Simulation summary

Q: What does HSE06 give for F on C's site in C (space group Fd-3m)?
A: The r_min(F–C), charge state q = +1 is 1.39 Å, the fluorine displacement from the lattice site in the +1 charge state is 0.37 Å, the r_min(F–C), charge state q = 0 is 1.33 Å, the fluorine displacement from the lattice site in the 0 charge state is 0.43 Å, the r_min(F–C), charge state q = -1 is 1.30 Å and the fluorine displacement from the lattice site in the -1 charge state is 0.49 Å.